Computed values

r2SCAN+rVV10 predicts that rhombohedral Ni3C (10-14) on cubic Li3Sb (100), coincidence cell 3 has a shortest distance across of 1.99 Å and an interface dipole of 2.57 eV.
r2SCAN+rVV10 gives a MoSeS/PtTeS heterobilayer a binding energy of 16.5 meV/Å², a spacing of 3.28 Å and an interface dipole of -0.110 eV.
r2SCAN gives Mn3Co4Al (space group Im-3m) a largest atomic moment of 2.97 μB, a magnetisation of 1.54 T, a size of the spin polarisation at Fermi level of 88 % and a lead of parallel spins over the best other order of 64.3 meV per magnetic atom.
r2SCAN gives Zr/BeTe (110) an interface energy of -0.161 J/m².
r2SCAN+rVV10 gives Im-3m Fe(100) on F-43m BP(100) a shortest distance across of 2.22 Å.
r2SCAN predicts that orthorhombic ordered Hf0.25Ti0.75N (space group Cmmm) has a net magnetic moment of 0.00 μB per atom.
r2SCAN+rVV10 predicts that hexagonal BN (0001) on cubic ZnS (110) has a work of separation of 0.256 J/m², a shortest distance across of 3.30 Å and an interface dipole of -0.214 eV.
r2SCAN+rVV10 with HSE06 band edges predicts that orthorhombic SrGd2O4 (001) with a cubic SrF2 (110) overlayer, coincidence cell 2 (remark: 4f levels left out) has a valence offset (film less substrate) of -3.63 eV and a conduction offset (film less substrate) of 0.358 eV.
r2SCAN+rVV10 predicts that tetragonal TaO2 (110) on cubic ZnS (110) has a shortest distance across of 1.95 Å and an interface dipole of -0.488 eV.
a dielectric-dependent hybrid + spin-orbit coupling predicts that β-Ga2O3/β-Al0.75In0.25GaO3 on β-Al0.75In0.25GaO3(010) (remark: this method failed a lab check: barrier for holes) has a hole barrier from the first layer into the second of -0.0204 eV.
r2SCAN+rVV10 gives hexagonal Co (0001) on bcc W (110), coincidence cell 3 a work of separation of 5.42 J/m², a shortest distance across of 2.55 Å and a contact potential of -0.0450 eV.
r2SCAN+rVV10 predicts that cubic ZnGa2O4 (100) on cubic ZnAl2O4 (100), coincidence cell 2 has a work of separation of 5.55 J/m², a shortest distance across of 1.90 Å and an interface dipole of -0.387 eV.
r2SCAN+rVV10 with HSE06 band edges predicts that Fm-3m CdF2(110) on P21/c Ca3WO6(010), fit 2 has a valence offset (film less substrate) of -2.55 eV and a conduction offset (film less substrate) of -1.94 eV.
r2SCAN+rVV10 predicts that tetragonal LaOF (001) on tetragonal BaTiO3 (100) has a work of separation of 2.04 J/m², a shortest distance across of 1.92 Å and an interface dipole of 1.07 eV.
r2SCAN+rVV10 with HSE06 band edges predicts that hexagonal Na3P (0001) with a cubic Li2Se (111) overlayer has a valence offset (film less substrate) of -1.19 eV and a conduction offset (film less substrate) of 1.33 eV.
r2SCAN+rVV10 gives Fe(110) on ZrO2(110) (polar orthorhombic hafnia structure) (remark: this method failed a lab check: a work of adhesion's change between two substrates) a work of separation of 1.68 J/m², a work of adhesion (at most twice the metal's surface energy) of 1.68 J/m² and a contact angle of 114 degrees. When Fe on ZrO2 is measured, the work of adhesion is 1.37 J/m² (liquid metal, in Ar + H2, sessile drop contact angle).
r2SCAN+rVV10 gives Fm-3m PbF2(111) on C2/c LuNbO4(010) a work of separation of 0.944 J/m², a shortest distance across of 2.14 Å and an interface dipole of -1.16 eV.
r2SCAN+rVV10 predicts that Pnnm Pd2B(010) on P42/mnm MgSb2O6(100) (remark: this method failed a lab check: work of separation) has a work of separation of 3.21 J/m².
r2SCAN predicts that rhombohedral NbW9 (space group R-3m) has a bulk modulus of 304 GPa.
r2SCAN predicts that the (113) tetragonal Ru4Be3Si surface (space group P4/mmm) has a work function of 4.68 eV.
r2SCAN+rVV10 predicts that orthorhombic Si2N2O (110) on trigonal SiO2 (10-10) has a shortest distance across of 1.62 Å.
r2SCAN predicts that IrLa on a-HfSiO4 (remark: a learned potential made the glass) has a work function of the parted electrode of 2.47 eV and a unrelaxed work of separation of 1.81 J/m².
r2SCAN gives cubic TaB (space group Fm-3m) a formation energy of -0.73 eV per atom.
r2SCAN gives the (001) tetragonal ordered CaHf0.5Zr0.5O3 surface (space group P42/n) (remark: perhaps lowered by a distortion) a surface energy of 1.86 J/m².